First-principles data

DFT-r2SCAN gives the PtIn6Ga2O8(111) surface [#225] (outermost layer 3 O, subsurface In3Ga) a calculated Eg,surf of 0.99 eV. DFT-r2SCAN gives the Na2CuF4(10-2) surface [#14] (outermost layer Na, subsurface F) a displacement of surface sodium atoms away from the middle of the slab of -0.12 angstrom. DFT-r2SCAN predicts that the W–Zr complex (W_In–Zr_In) in cubic indium(III) oxide has a lowest energy found at a separation of 5.08 Å relative to the nearest-neighbor pair (charge state +4) of -0.09 eV and a lowest energy found at a separation of 5.13 Å relative to the nearest-neighbor pair (charge state +4) of -0.13 eV. r2SCAN with HSE06 band edges predicts that the Cu vacancy in CuInSeS [#9] (in the growth that favours it most) has a defect formation energy at the valence band maximum (q = 0) of 0.71 eV and a defect formation energy at the valence band maximum (q = -1) of 0.76 eV.